transition-state theory on ωB97M-V//r²SCAN+rVV10 predicts that the reaction O-H* + Ta(NtBu)(NMe2)3 → O-Ta(NtBu)(NMe2)2* + HNMe2 (Ta(NtBu)(NMe2)3 = (tert-butylimido)tris(dimethylamido)tantalum) at a full inhibitor layer of (dimethylamino)trimethylsilane (bound by SiMe3(NMe2) + H* → SiC3H9* + C2H7N; 2.8 per nm²), less one molecule per cell, on a-SiO₂ with an OH site density of 4.1 sites/nm² (1.45 nm² cell, gas at 10 Pa) (remark: not checked against measurements; one patch of a glass that a learned potential made; the slab has a lower form; with estimated vibrations) has an Arrhenius activation energy for product desorption into the gas phase at 250 °C of 0.70 eV and a common logarithm of k_des in s⁻¹ for the volatile product at 250 °C of 11.5.
transition-state theory on HSE06-D3(BJ)//r²SCAN+rVV10 gives the reaction Ru(tmm)(CO)3 → C7H5O3Ru* + H* (by C-H scission, and then H2O leaves to the gas; Ru(tmm)(CO)3 = tricarbonyl(trimethylenemethane)ruthenium) at a full inhibitor layer of 3-hexyne (bound by hexyne + H* → C6H11*; 2.8 per nm²) on OH-covered wurtzite CoO(0001) (5.7 bridging OH/nm²) as a model for the native oxide on Co (1.40 nm² cell, gas at 10 Pa) (remark: not checked against measurements; with estimated vibrations) an Arrhenius activation energy for product desorption into the gas phase at 250 °C of 1.19 eV and a common logarithm of k_des in s⁻¹ for the volatile product at 250 °C of 5.2.
transition-state theory on rev-vdW-DF2//r²SCAN+rVV10 gives the reaction N-H* + Rh(acac)3 → N-Rh(acac)2* + Hacac (Rh(acac)3 = tris(acetylacetonato)rhodium) on amorphous Si₃N₄ with surface densities of 4.3 NH₂ and 4.3 NH per nm² (2.33 nm² cell, gas at 10 Pa) (remark: not checked against measurements; its edge-sharing tetrahedra may be unusually reactive; one patch of a glass that a learned potential made; the slab has a lower form) an Arrhenius activation energy for product desorption into the gas phase at 250 °C of 0.98 eV and a common logarithm of k_des in s⁻¹ for the volatile product at 250 °C of 9.9.
transition-state theory on optB88-vdW//r²SCAN+rVV10 gives the reaction [C6H6N]* + SiH(NMe2)3 → NMe2* + [C6H6N]SiH(NMe2)2 (SiH(NMe2)3 = tris(dimethylamino)silane) at a full inhibitor layer of aniline (bound by aniline → C6H6N* + ½ H2; 5.4 per nm²) on bare Cu(111) (1.48 nm² cell, gas at 10 Pa) (remark: not checked against measurements; a surface atom is drawn up, over an unknown barrier; with estimated vibrations) an Arrhenius activation energy for product desorption into the gas phase at 250 °C of 0.95 eV and a common logarithm of k_des in s⁻¹ for the volatile product at 250 °C of 9.2.
transition-state theory on r²SCAN+rVV10 gives the reaction O-H* + InMe3 → O-InMe2* + CH4 (InMe3 = trimethylindium) at a full inhibitor layer of (dimethylamino)trimethylsilane (bound by SiMe3(NMe2) + H* → SiC3H9* + C2H7N; 2.7 per nm²) on a-Al₂O₃ with an OH site density of 7.2 sites/nm² (1.11 nm² cell, gas at 10 Pa) (remark: not checked against measurements; one patch of a glass that a learned potential made; the separated products may be too high; the slab has a lower form; with estimated vibrations) an Arrhenius activation energy for product desorption into the gas phase at 250 °C of 0.21 eV, a log10 of the prefactor of desorption of the gaseous product in s⁻¹ at 250 °C of 14.7 and a common logarithm of k_des in s⁻¹ for the volatile product at 250 °C of 12.7.
transition-state theory on ωB97M-V//r²SCAN+rVV10 gives the reaction Mo(CO)6 → Mo(CO)5* + CO on hydroxylated monoclinic HfO₂(-111) surface with 2.3 terminal and 2.3 bridging OH groups per nm² (1.31 nm² cell, gas at 10 Pa) (remark: not checked against measurements; with estimated vibrations) an Arrhenius activation energy for product desorption into the gas phase at 250 °C of 0.55 eV and a common logarithm of k_des in s⁻¹ for the volatile product at 250 °C of 10.5.